We ran r2SCAN+D4 on H₂O₂Yb [P-3m1, no. 164] and found that its cell volume per atom is 11 Å3/atom.
When Hf5Tl2B8 [R-3m] is calculated with r2SCAN, the cell volume per atom is 13 Å3/atom.
We ran r2SCAN on Al₄C₄Th [P-3m1, no. 164] and found that its cell volume per atom is 13 Å3/atom.
We ran r2SCAN+rVV10 on As₂CaSn (10-14) [R-3m, no. 166] and found that its surface formation energy is 0.5 J m⁻².
When Cs₂PdTe₂ (031) [Immm, no. 71] is calculated with r2SCAN+rVV10, the surface formation energy is 0.4 J m⁻².
We ran HSE06 on Cd5ZnO6 [C2/m] and found that its ΔEf is -1.1 eV per atom.
When TiGe2O6 [C2] is calculated with r2SCAN, the ΔEf is -2.2 eV per atom.
When Br₇CuHg₃ [R-3, no. 148] is calculated with r2SCAN+rVV10, the shear modulus of elasticity is 5 GPa and the Young's modulus is 15 GPa.